Calculated properties

Task: estimate the MS-B86bl result for a Mg substitutional on Ti (next to 12 Mn and 4 Ti) in Ti3Mn8Ga in P3m1 (1 in 9) (remark: doubtful: it includes the strain energy of another functional's geometry).
Answer: substitution energy 1.5 eV

Q: What does r2SCAN give for In substituting for Al in MoCuAl2 in P4/mmm (25% In)?
A: The density of states within about 0.4 eV of the Fermi level is 0.387 states/eV per atom, the spin polarisation near the Fermi level is 21.02 %, the net spin moment of the cell is 1.273 μB and the largest spin moment on one atom is 0.572 μB.

Task: estimate the LDA result for a neutral vacancy on the As sublattice (site 3 of 3) in GaAl5PAs5 in R3 (24-atom cell, from the pure elements) (remark: doubtful: it includes the strain energy of another functional's geometry).
Answer: defect formation energy 4.1 eV

Task: estimate the HSE06 result for a neutral Ga-on-In antisite (next to 1 Ga, 2 Se and 1 Te) in a sheet of In2Ga4Te5Se (36-atom cell) (remark: doubtful).
Answer: electron affinity 3.4 eV

Task: estimate the r2SCAN result for CaPd4Sn2 (101) in I4/mcm (14.5 Å film).
Answer: mean distance to the nearest neighbour 2.703 Å, distance between the film's outermost nuclei 13.95 Å and shortest distance between two atoms 2.619 Å

Task: estimate the PBEsol result for a neutral As-on-Sb antisite (next to 4 Ga) in InGa2AsSb2 in P3m1 (24-atom cell, from the pure elements).
Answer: defect formation energy -0.2 eV

Q: What does HSE06+D3(BJ) give for a Se substitutional on I (site 3 of 4) in HgI2Cl in P1 (1 in 16)?
A: The calculated gap between filled and empty levels is 1.456 eV, the net spin moment of the cell is 1 μB and the largest spin moment on one atom is 0.452 μB.

Task: estimate the r2SCAN+rVV10 result for a neutral H interstitial in Ba2HgAsBi in Cc (30-atom cell, from the pure elements).
Answer: defect formation energy 0.7 eV

Q: What does PBEsol give for a Nb substitutional on Ta (site 3 of 3) in Ta3WO6 in R3 (1 in 12) (remark: doubtful: the cells may differ in a second way, such as a distortion that only some of them made, so their differences needn't come from the stated change)?
A: The density of states within about 0.4 eV of the Fermi level is 0.520 states/eV per atom.

Q: What does EV93 give for Li substituting for Pd (site 1 of 2) in Fe5PtPd4 in P4/mmm (25% Li)?
A: The density of states within about 0.4 eV of the Fermi level is 0.703 states/eV per atom, the spin polarisation near the Fermi level is -59.42 %, the net spin moment of the cell is 15.49 μB and the largest spin moment on one atom is 2.980 μB.

Q: What does HSE06 give for LaIrGe in P213 (remark: doubtful: it includes the strain energy of another functional's geometry)?
A: The energy of formation is -1.0 eV/atom.

Task: estimate the PBEsol result for neutral B in an interstitial position in Co7Al in Fm-3m (32-atom cell) (remark: doubtful).
Answer: net spin moment of the cell 35.46 μB

Task: estimate the MACE-MPA-0 (machine-learned potential) result for PtAg3 (100) in I4/mmm (6.1 Å film).
Answer: surface energy 1.0 J/m2

Q: What does r2SCAN+SOC give for an I substitutional on Te in ScPd5Te in P4/mmm (1 in 4) (remark: doubtful: it includes the strain energy of another functional's geometry)?
A: The substitution energy is 1.3 eV.

Task: estimate the r2SCAN result for W2PtPd3 in Pmm2.
Answer: volume 15 Å³/atom

Q: What does TASK give for a Sr substitutional on Cs in Cs2NaInH6 in Fm-3m (1 in 8)?
A: The calculated widest gap near the Fermi level is 2.814 eV and the calculated gap between filled and empty levels is 0.000 eV.